Computed values

K2NaAlAs2 (#72)
functional: PBE
cell parameter a: 6.808 angstrom
lattice parameter b: 15.11 angstrom
unit-cell edge length c: 6.522 angstrom
calculated density: 2.753 g/cm^3
⟨d_NN⟩: 2.891 angstrom
separation of the closest pair of atoms: 2.558 angstrom
measured: density = 2.85 g/cm³ (orthorhombic, X-ray density)

CsNbO3 (Pm-3m)
functional: r2SCAN
cell parameter a: 4.123 angstrom
calculated density: 6.487 g/cm^3
⟨d_NN⟩: 2.232 angstrom
average distance from Nb to its 6 nearest neighbors: 2.061 angstrom

FeBiI (Pmn21)
functional: PBEsol
cell parameter a: 3.734 angstrom
lattice parameter b: 5.839 angstrom
unit-cell edge length c: 6.522 angstrom
calculated density: 9.150 g/cm^3
⟨d_NN⟩: 2.615 angstrom
separation of the closest pair of atoms: 2.612 angstrom

MoRu (P-6m2)
functional: PBE
cell parameter a: 2.770 angstrom
unit-cell edge length c: 4.447 angstrom

In2Al3P4As (#44)
functional: PBEsol
cell parameter a: 4.011 angstrom
lattice parameter b: 20.01 angstrom
unit-cell edge length c: 5.661 angstrom
calculated density: 3.723 g/cm^3
⟨d_NN⟩: 2.409 angstrom
separation of the closest pair of atoms: 2.368 angstrom

WMo6 (#12)
functional: PBEsol
cell parameter a: 18.02 angstrom
lattice parameter b: 4.437 angstrom
unit-cell edge length c: 2.711 angstrom
calculated density: 11.70 g/cm^3
⟨d_NN⟩: 2.710 angstrom
lattice angle β of the conventional cell: 95.76 deg

BeSnAs2 (#160)
functional: LDA
cell parameter a: 3.930 angstrom
unit-cell edge length c: 19.39 angstrom
calculated density: 5.331 g/cm^3
⟨d_NN⟩: 2.359 angstrom
separation of the closest pair of atoms: 2.290 angstrom

WMoN2 (#156), Ta dopant on a Mo site (Ta_Mo) (site 1 of 2), 25% Ta
functional: PBEsol
cell parameter a: 2.844 angstrom
unit-cell edge length c: 11.45 angstrom
average of the 6 shortest interatomic distances from the doping site: 2.183 angstrom
lattice volume change on a per-atom basis: 0.987 %

W2Ni3Si (#194)
functional: PBE
cell parameter a: 4.751 angstrom
unit-cell edge length c: 7.546 angstrom
calculated density: 12.88 g/cm^3
⟨d_NN⟩: 2.469 angstrom
separation of the closest pair of atoms: 2.339 angstrom

TiSi3C4 (#156)
functional: PBEsol
cell parameter a: 3.135 angstrom
unit-cell edge length c: 10.31 angstrom

HfNbTi2O8 (#35), N dopant on an O site (N_O) (site 2 of 4), 1 in 16
functional: PBEsol
cell parameter a: 6.623 angstrom
lattice parameter b: 6.680 angstrom
unit-cell edge length c: 6.083 angstrom
average of the 3 shortest interatomic distances from the doping site: 1.965 angstrom
lattice volume change on a per-atom basis: -0.031 %

Mg6O4SeS (P-3m1), Br substituting for S, 1 in 4
functional: PBEsol
cell parameter a: 3.262 angstrom
unit-cell edge length c: 16.27 angstrom
average of the 6 shortest interatomic distances from the doping site: 2.616 angstrom
lattice volume change on a per-atom basis: 1.889 %

Cu4SbAs (P4mm), under +2.25% of biaxial strain in the (001) plane
functional: PBE
cell parameter a: 4.022 angstrom
unit-cell edge length c: 5.930 angstrom

In3GaN4 (#215), Hf dopant on an In site (Hf_In), 1 in 12
functional: PBEsol
cell parameter a: 4.863 angstrom
average of the 4 shortest interatomic distances from the doping site: 2.062 angstrom
lattice volume change on a per-atom basis: 0.390 %

C40 NbSi2 (P6222)
functional: PBEsol
cell parameter a: 4.770 angstrom
unit-cell edge length c: 6.567 angstrom
measured: a = 4.79, c = 6.583 Å (hexagonal, powder, X-ray diffraction)

Mo4S3Se5 (P3m1), W substituting for Mo (site 1 of 4), 1 in 12
functional: r2SCAN+D3(BJ)
cell parameter a: 3.250 angstrom
unit-cell edge length c: 25.51 angstrom
average of the 6 shortest interatomic distances from the doping site: 2.466 angstrom
lattice volume change on a per-atom basis: 0.044 %

Si2CO2 (#119)
functional: PBE+D3(BJ)
cell parameter a: 2.941 angstrom
unit-cell edge length c: 12.39 angstrom
calculated density: 3.105 g/cm^3
⟨d_NN⟩: 1.716 angstrom
average layer-to-layer distance: 6.196 angstrom

Hf2Ti4C3N3 (#5)
functional: r2SCAN
cell parameter a: 5.387 angstrom
lattice parameter b: 9.310 angstrom
unit-cell edge length c: 5.388 angstrom

Zr3NbN4 (#65)
functional: PBEsol
cell parameter a: 6.381 angstrom
lattice parameter b: 9.011 angstrom
unit-cell edge length c: 3.184 angstrom

CaSi2, (11-20) film, about 10 Å thick
functional: PBE
cell parameter a: 4.936 angstrom
lattice parameter b: 6.738 angstrom
⟨d_NN⟩: 2.631 angstrom
z_max − z_min of the atomic positions: 8.219 angstrom

zinc metasilicate (#72)
functional: PBEsol
cell parameter a: 9.373 angstrom
lattice parameter b: 10.92 angstrom
unit-cell edge length c: 5.497 angstrom

Mo6PtAl (#200)
functional: PBEsol
cell parameter a: 4.943 angstrom

NiZnSn8 (#21)
functional: PBE
cell parameter a: 6.461 angstrom
lattice parameter b: 11.87 angstrom
unit-cell edge length c: 6.479 angstrom
calculated density: 7.174 g/cm^3
⟨d_NN⟩: 2.758 angstrom
separation of the closest pair of atoms: 2.737 angstrom

In4Te2SeS (P3m1), Sb substituting for Se, 1 in 4
functional: PBE+D3(BJ)
cell parameter a: 4.183 angstrom
unit-cell edge length c: 16.79 angstrom
average of the 3 shortest interatomic distances from the doping site: 2.790 angstrom
lattice volume change on a per-atom basis: 0.646 %

K3NbO8 (#121), N dopant on an O site (N_O) (3-fold site), 1 in 16
functional: r2SCAN
cell parameter a: 6.836 angstrom
unit-cell edge length c: 7.798 angstrom
mean dopant–nearest-neighbour distance: 1.365 angstrom
lattice volume change on a per-atom basis: 1.193 %

KNaGeF6 (#216)
functional: PBE
cell parameter a: 8.292 angstrom
calculated density: 2.898 g/cm^3
⟨d_NN⟩: 2.011 angstrom
separation of the closest pair of atoms: 1.836 angstrom

Ta3SbO10 (Pm)
functional: PBE
cell parameter a: 3.882 angstrom
lattice parameter b: 3.877 angstrom
unit-cell edge length c: 13.15 angstrom
lattice angle β of the conventional cell: 90.71 deg

ZrSe2, Sc substituting for Zr in a sheet, 1 in 12
functional: PBEsol
cell parameter a: 3.644 angstrom
z_max − z_min of the atomic positions: 3.375 angstrom
average of the 6 shortest interatomic distances from the doping site: 2.718 angstrom
ΔA_atom/A_atom: 0.244 %

Mg4TeSe3 (#160), under -3% of biaxial strain in the (0001) plane (on the ordered crystal's own axes)
functional: PBE
cell parameter a: 4.197 angstrom
unit-cell edge length c: 43.45 angstrom

CoB (Pnma), Fe substituting for Co, 1 in 16
functional: PBEsol
cell parameter a: 5.083 angstrom
lattice parameter b: 3.052 angstrom
unit-cell edge length c: 3.881 angstrom
average of the 7 shortest interatomic distances from the doping site: 2.080 angstrom
lattice volume change on a per-atom basis: 0.099 %

Ga2Al3P4As (#8), Zn dopant on an Al site (Zn_Al) (site 2 of 3), 1 in 9
functional: PBEsol
cell parameter a: 6.737 angstrom
lattice parameter b: 3.892 angstrom
unit-cell edge length c: 15.96 angstrom
average of the 4 shortest interatomic distances from the doping site: 2.352 angstrom
lattice volume change on a per-atom basis: -0.404 %

WSSe, atomically thin sheet
functional: r2SCAN
cell parameter a: 3.246 angstrom
z_max − z_min of the atomic positions: 3.220 angstrom